Calculated properties

| formula | symmetry | theory | powder d [pm/V] | largest d with pump and harmonic polarised alike [pm/V] | Miller ratio [pm/V] |
|---|---|---|---|---|---|
| WOCl4 | I4, tetragonal | r2SCAN meta-GGA | 7.42 | 8.97 | 0.239 |
| Ag3AsS4 | I-42m | r2SCAN meta-GGA | 55.2 | 75.4 | 0.159 |